Calculated properties

Formula & Case & Theory & Remark & Log10 of the gas pressure in bar (25 °C) & Log10 of the gas pressure in bar (100 °C) & Log10 of the gas pressure in bar (400 °C) \\
\hline
added oxygen atom in amorphous Ir₄₅Ta₅₅ & mean over cells, most stable site half filled in equilibrium with ideal triplet O2 gas & RPBE on rescaled r²SCAN geometries & not checked against measurements; the glass itself settled at a site, which makes this unsure; a most stable site has a host atom moved to another place, and a lower one may have been missed; a site's energy may be too low, if the glass itself settled; a learned potential made the glass & -94.5 & -73.6 & -36.6 \\
added chlorine atom in amorphous TiSi & mean over cells, most stable site half filled in equilibrium with ideal Cl2 gas & DFT-r2SCAN & not checked against measurements; a site's energy may be too low, if the glass itself settled; a most stable site has a host atom moved to another place, and a lower one may have been missed; a learned potential made the glass & -6.9 & -3.6 & 2.0 \\